Computed values

DFT (PBE) predicts that CoPtPdNi (Pmmm) has an average volume per atom of 13 Å^3/atom.
DFT (PBEsol) gives Fe4PdPtNi2 (P4/mmm) (2 + 2 superlattice) an average volume per atom of 12 Å^3/atom.
PET-MAD-S 1.6 (machine-learned potential) predicts that PdPtGeSi (Pm) (1 + 1 superlattice) has an average volume per atom of 16 Å^3/atom.
DFT (PBEsol) predicts that SnCdSeS (R3m) (1 + 1 superlattice) has an average volume per atom of 23 Å^3/atom.